Computed values

Within rev-vdW-DF2, the reaction Ru(CH3)Cp(CO)2* → Ru(CH3)Cp(CO)* + CO* on Ru(0001) (remark: the saddle has no imaginary mode on a rigid slab; it probably has a faster way to split) is found to have a Ru–C distance in the transition state, breaking bond of 2.36 angstrom, a q$_{ads}$(TS), net Bader charge of -0.52 e and a ΔZPE‡ (forward) of 0.00 eV.